First-principles data

Fe3AlSi2 [P4/mmm] by rMS-RPBEl -> density of electronic states g(E) within roughly 0.4 eV on either side of the Fermi level 0.556 states/eV per atom
sodium manganese trichloride [R-3], Fe_Mn center, 1/6 substitution by GGA-PBEsol -> net spin magnetisation per cell 29 Bohr magnetons, maximum spin magnetic moment on a single atom 4.424 Bohr magnetons
BaSr2CaO4 [P4/mmm] by rSCAN -> heat of formation -2.92 eV/atom
La3AlO [Cmcm], (100) surface, 3.8 Å film by GGA-PBEsol -> E_surf 0.88 J m⁻²